Calculated properties

wurtzite GaN with Mg on 8.33% of the cation sites and Zr on 8.33% of the cation sites, (0001) film at -2% biaxial strain, one quasi-random Ga40Mg4Zr4N48 cell, uniform polarization reversal through the layered hexagonal structure by DFT (PBEsol) (remark: the same calculation in r2SCAN+rVV10 missed its lab check; real films switch at far lower fields) => ideal coercive field from the steepest point of the switching energy profile, forward 40.5 MV/cm, intrinsic coercive field for backward switching, from the steepest slope of the energy path 40.2 MV/cm
polar orthorhombic (Pca21) ZrO2 with N on 3.12% of the anion sites and compensating vacancies on 1.56% of the O sites, (001) film at +2% biaxial strain, Zr32O61N2 cell, uniform polarization reversal with oxygen crossing the cation planes, through Pbcm by DFT (PBEsol) (remark: the same calculation in r2SCAN+rVV10 missed its lab check; real films switch at far lower fields) => ideal coercive field from the steepest point of the switching energy profile, forward 16.2 MV/cm, intrinsic coercive field for backward switching, from the steepest slope of the energy path 14.9 MV/cm
polar orthorhombic (Pca21) Hf0.25Zr0.75O2 with Sc on 12.5% of the cation sites and compensating vacancies on 3.12% of the O sites, stress-free, one quasi-random Zr21Hf7Sc4O62 cell, uniform polarization reversal with oxygen crossing the cation planes, through Pbcm by r2SCAN meta-GGA (remark: the same calculation in r2SCAN+rVV10 missed its lab check; real films switch at far lower fields) => ideal coercive field from the steepest point of the switching energy profile, forward 18.3 MV/cm, intrinsic coercive field for backward switching, from the steepest slope of the energy path 19.9 MV/cm
wurtzite Al0.67Sc0.33N co-doped with Ca (4.17% of cation sites) and Ti (4.17% of cation sites), unstressed, one Al28Sc16Ti2Ca2N48 SQS, uniform polarity inversion across the flat-layer hexagonal state by r2SCAN meta-GGA (remark: the same calculation in r2SCAN+rVV10 missed its lab check; probably an upper bound; real films switch at far lower fields) => ideal coercive field from the steepest point of the switching energy profile, forward 11.7 MV/cm, intrinsic coercive field for backward switching, from the steepest slope of the energy path 10.9 MV/cm
polar orthorhombic HfO2 (space group Pca2_1) with 6.25% of the cations replaced by Ba and 6.25% by Mo, unstressed, one Hf28Ba2Mo2O64 SQS, uniform polarization inversion, SA-type oxygen displacement across the cation planes, Pbcm structure on the path by DFT-LDA (remark: the same calculation in r2SCAN+rVV10 missed its lab check; real films switch at far lower fields) => ideal coercive field from the steepest point of the switching energy profile, forward 16.2 MV/cm, intrinsic coercive field for backward switching, from the steepest slope of the energy path 15.7 MV/cm
polar orthorhombic (Pca21) ZrO2 with Ba on 6.25% of the cation sites and compensating vacancies on 3.12% of the O sites, (111) film at -2% biaxial strain, one quasi-random Zr30Ba2O62 cell, uniform polarization reversal with oxygen crossing the cation planes, through Pbcm by r2SCAN+rVV10 (remark: this method missed its lab check; real films switch at far lower fields) => ideal coercive field from the steepest point of the switching energy profile, forward 13.1 MV/cm, intrinsic coercive field for backward switching, from the steepest slope of the energy path 15.0 MV/cm
polar Pca2₁ orthorhombic ZrO2, (101) film, -1% biaxial strain, homogeneous switching with exchange of the polar and spacer layers by r2SCAN meta-GGA (remark: the same calculation in r2SCAN+rVV10 missed its lab check; another path to the same state is lower; real films switch at far lower fields) => ideal coercive field from the steepest point of the switching energy profile, forward 9.2 MV/cm, intrinsic coercive field for backward switching, from the steepest slope of the energy path 9.1 MV/cm
polar orthorhombic (Pca21) ZrO2 with Al on 12.5% of the cation sites and compensating vacancies on 3.12% of the O sites, with the dopants filling adjacent cation planes in turn, normal to the polar phase's a axis, stress-free, Zr28Al4O62 cell, uniform polarization reversal with oxygen crossing the cation planes, through Pbcm by r2SCAN+rVV10 (remark: this method missed its lab check; the polar phase is strongly distorted; real films switch at far lower fields) => ideal coercive field from the steepest point of the switching energy profile, forward 25.2 MV/cm, intrinsic coercive field for backward switching, from the steepest slope of the energy path 14.5 MV/cm